Simulation summary

reaction of adsorbed Ti(CH3)Cl3 with adsorbed SiI3 to adsorbed Ti(CH3)Cl2 and adsorbed SiClI3 on Si-terminated C49-TiSi2(021) (axes a < c < b) by RPBE//rev-vdW-DF2 (remark: this method puts whole depositions too far uphill; an adsorbed state has a lower form, perhaps behind a barrier; the surface itself rearranges; an adsorbate has partly split) => energy change of the surface reaction, each species adsorbed on its own 0.23 eV
dimerized Si0.5Ge0.5(100)-(2×1) with all dimer atoms singly capped by hydrogen, etch step (*Si)SiH3 + *Ge-H → *Si-*Ge + SiH4(g) (SiH4 leaving, with a neighbour's H; once the site has reacted with 2 H2), site: Si, initial bonds (Å): H 1.48, H 1.49, H 1.49, Si 2.35, bond broken: 2.35 Å, cell area: 1.22 nm² by r2SCAN+rVV10 (remark: this method missed its lab check on desorption; may include the relief of strain in an etched pit; one random arrangement of the alloy) => ΔE_rxn (to separated products) 1.94 eV
hydroxylated anatase TiO2(001) (4.7 terminal OH nm⁻²), reaction O-H* + (O)2Ti(NMe2)2* → (O)3Ti(NMe2)* + HNMe2 (later ligand exchange; following O-H* + Ti(NMe2)4 → O-Ti(NMe2)3* + HNMe2 and then O-H* + O-Ti(NMe2)3* → (O)2Ti(NMe2)2* + HNMe2; the grafted Ti is bonded to two O of the surface), periodic surface cell, 1.28 nm² by rev-vdW-DF2//r2SCAN+rVV10 (remark: not checked against measurements; other bonds change too; the proton has already passed before the step; the starting fragment isn't quite the equation's) => ΔE_rxn (separated products) 0.67 eV, reaction energy with products still adsorbed -0.76 eV, energy of desorption of the gaseous product 1.43 eV
the reaction Ta(CH3O)4(NH2)* → Ta(CH3OH)(CH3O)3(NH)* on N-terminated ε-TaN(10-11) by RPBE//rev-vdW-DF2 (remark: this method puts whole depositions too far uphill; a bond is so stretched that an adsorbate may be little more than its pieces) => energy change of the surface reaction, each species adsorbed on its own 0.34 eV
H-containing amorphous SiOCN (11 at.% H, simulated as Si40O40N18C10H14), reaction Si-O + CH3OH → Si-OCH3 + H-O of one molecule with one Si-O bond, attack on Si bonded to 2 O and 2 N, cleaving one typical 1.62 Å bond to O that bridges 2 Si at 130° by PBE0-D3(BJ) on r2SCAN+rVV10 geometries (remark: the same calculation in r2SCAN+rVV10 missed its lab check on reaction energies; the glass is a bond-switching model) => E(product) − E(empty glass) − E(free molecule) 1.21 eV
SiCl4* → SiCl3* + Cl* elementary reaction on Si-terminated ZrSi2 ((021) facet, axes c < a < b) by r2SCAN+rVV10//rev-vdW-DF2 (remark: not checked against measurements) => energy change of the surface reaction, each species adsorbed on its own -1.77 eV
clean (2×1)-reconstructed Si0.5Ge0.5(001) under −2.0% epitaxial strain, matched to Si, reaction Se (adatom) + Si (top layer) → Se (top layer) + Si (adatom) (an adatom's exchange into the top layer), periodic surface cell, 2.36 nm² by r2SCAN+rVV10 (remark: not checked against measurements; one random arrangement of the alloy) => reaction energy 0.41 eV
hydroxyl-terminated β-Ga2O3(010), 5.8 terminal OH and 5.8 bridging OH per nm², reaction O-GaEt2* + OH → O-GaEt(OH)* + Et (ligand's substitution by a radical; following O-H* + GaEt3 → O-GaEt2* + C2H6; the grafted Ga is bonded to one O and one OH of the surface), periodic surface cell, 1.37 nm² by r2SCAN+rVV10 (remark: not checked against measurements) => reaction energy after desorption of the gaseous product, relative to the separated reactants -1.97 eV, energy of reaction from isolated reactants to isolated products, at the best site identified -2.57 eV, energy of reaction from isolated reactants to adsorbed products, before any product desorbs -2.35 eV, energy of desorption of the gaseous product 0.38 eV
uncovered Ta(110) surface, reaction TaCl5 → TaCl4* + Cl* (dissociative adsorption), periodic surface cell, 1.23 nm² by rev-vdW-DF2//r2SCAN+rVV10 (remark: not checked against measurements; other bonds change too) => product energy referenced to the separated reactants -5.61 eV
the reaction Ni(EtCp)* → Ni(cyclo[C(CHCH3)CHCHCHCH])* + H* on Ni/Si-terminated NiSi(010) (axes b < a < c) by r2SCAN+rVV10//rev-vdW-DF2 (remark: this method puts whole depositions too far uphill; a bond is so stretched that an adsorbate may be little more than its pieces) => energy change of the surface reaction, each species adsorbed on its own -0.63 eV
the reaction CH3CH2OH* → CH2CH2OH* + H* on Ru(0001) precovered with 1.9 chd per nm², 1.59 nm² cell, chd: 1,3-cyclohexadiene by rev-vdW-DF2 (remark: not checked against measurements) => energy change of the surface reaction, each species adsorbed on its own -0.13 eV
amorphous-phase Y2Si2O7, reaction Si-O + NH3 → Si-NH2 + H-O of one molecule with one Si-O bond, at one 1.61 Å bond of the attacked SiO4 unit, selected for low transition-state energy, the leaving O bound to 1 Si and 2 Y at 120° and 130° from the bond by PBE0-D3(BJ) on r2SCAN+rVV10 geometries (remark: the same calculation in r2SCAN+rVV10 missed its lab check on reaction energies; a learned potential made the glass; other bonds change too; the search is unsure in glasses with a metal; the attacked bond doesn't fully break) => E(product) − E(empty glass) − E(free molecule) 0.30 eV
reaction Al(C2H5)* + H* → Al* + C2H6* on Al/Cu-terminated η2-CuAl(001) (axes b < c < a) by optB88-vdW//rev-vdW-DF2 (remark: this method puts whole depositions too far uphill) => energy change of the surface reaction, each species adsorbed on its own -0.08 eV
decomposition of AlH(CH3)2* to Al(CH3)2* + H* over aluminum-terminated RuAl(100) with preadsorbed chlorine (5.6 atoms/nm²), cell cross-section 1.07 nm^2 by RPBE//rev-vdW-DF2 (remark: this method puts whole depositions too far uphill; the search may have missed a lower arrangement of the layer) => energy change of the surface reaction, each species adsorbed on its own -0.13 eV
Co(CH2CHCH2)(CO)3(a) → Co(CO)3(a) + CH2CHCH2(a), CoSi2(110), Co/Si termination by RPBE//rev-vdW-DF2 (remark: this method puts whole depositions too far uphill; an adsorbed state has a lower form, perhaps behind a barrier) => energy change of the surface reaction, each species adsorbed on its own -2.06 eV
reaction Cu(hfac)(vtms)* → Cu(vtms)* + hfac* on Al/Cu-terminated θ-CuAl2(101), hfac: hexafluoroacetylacetonate, vtms: vinyltrimethylsilane, SiC5H12 by RPBE//rev-vdW-DF2 (remark: this method puts whole depositions too far uphill; the surface itself rearranges) => energy change of the surface reaction, each species adsorbed on its own -0.21 eV